{"formula": "HgAl4As4S", "sg": "R3m", "xc": "HISS", "CBM effective mass [m0]": 0.18}
{"formula": "AlVO4", "sg": "Cmcm", "xc": "GGA-PBEsol", "remark": "doubtful", "CBM effective mass [m0]": 2.28}
{"formula": "cesium metaniobate", "sg": "P4mm, tetragonal", "xc": "r²SCAN", "remark": "doubtful", "CBM effective mass [m0]": 0.53}
{"formula": "Sr₃SSe₂", "sg": "Immm, orthorhombic", "xc": "r²SCAN", "remark": "doubtful", "CBM effective mass [m0]": 0.40}
{"formula": "Zn₄HgSTe₄", "sg": "I-4, tetragonal", "xc": "LDA+U", "CBM effective mass [m0]": 0.09}
{"formula": "Cd2Zn3Se3TeS", "sg": "Cm", "xc": "r²SCAN", "CBM effective mass [m0]": 0.12}
{"formula": "AgAlTe2", "sg": "R-3m", "xc": "r2SCAN+D3(BJ)-ATM", "CBM effective mass [m0]": 0.31}
{"formula": "ZrTi2Pt3Si3", "sg": "P3m1", "xc": "mBJ", "CBM effective mass [m0]": 0.51}
{"formula": "Hg3Zn5S7Se", "sg": "P3m1", "xc": "optB88-vdW", "CBM effective mass [m0]": 0.09}
{"formula": "SnCdSTe", "sg": "Cm, monoclinic", "xc": "r²SCAN", "remark": "doubtful", "CBM effective mass [m0]": 0.48}
{"formula": "NaKH₄N₂", "sg": "Pm, monoclinic", "xc": "optB88-vdW", "CBM effective mass [m0]": 0.42}
{"formula": "KH₂I", "sg": "Pmmn, orthorhombic", "xc": "rVV10", "remark": "doubtful", "CBM effective mass [m0]": 0.44}
{"formula": "AlSn3C3N", "sg": "Pm", "xc": "GGA-PBEsol", "CBM effective mass [m0]": 0.15}
{"formula": "CaSiTeO₆", "sg": "P312, trigonal", "xc": "r²SCAN", "CBM effective mass [m0]": 0.56}
{"formula": "BaSbH", "sg": "R3m, rhombohedral", "xc": "r²SCAN", "CBM effective mass [m0]": 0.39}
{"formula": "Ti₄Al₂O₁₁", "sg": "P-1, triclinic", "xc": "HSE06+D3(BJ)", "CBM effective mass [m0]": 2.23}
{"formula": "CuCs₅O₂Te", "sg": "P4/mmm, tetragonal", "xc": "LDA", "CBM effective mass [m0]": 0.46}
{"formula": "Mg2Y2Cu2As3P", "sg": "Cm", "xc": "GGA-PBEsol", "remark": "doubtful: the gap is so narrow that the bands may be inverted", "CBM effective mass [m0]": 0.48}
{"formula": "GaIn₅P₆", "sg": "P3m1, trigonal", "xc": "LDA", "remark": "doubtful: the gap is so narrow that the bands may be inverted", "CBM effective mass [m0]": 0.04}
{"formula": "Ag₂BaGeS₂Te₂", "sg": "C2, monoclinic", "xc": "r²SCAN", "CBM effective mass [m0]": 0.56}
{"formula": "PtPdSrBaH₈", "sg": "Cm, monoclinic", "xc": "r²SCAN", "CBM effective mass [m0]": 0.35}
{"formula": "VMnAl2", "sg": "F-43m", "xc": "optB86b-vdW", "remark": "doubtful: the gap is so narrow that the bands may be inverted", "CBM effective mass [m0]": 0.91}
{"formula": "Cu₄Na₂K₂Te₃Se", "sg": "Cm, monoclinic", "xc": "r2SCAN+D3(BJ)", "CBM effective mass [m0]": 0.14}
{"formula": "VZnO₃", "sg": "Cmcm, orthorhombic", "xc": "GGA-PBEsol", "CBM effective mass [m0]": 1.50}